First-principles data

aluminum indium phosphide Al$_{3}$InP$_{4}$ [P-43m], +0.5% biaxial strain in the (001) plane | B3LYP | computed lowest direct band-gap energy E$_{dir}$: 3.092 eV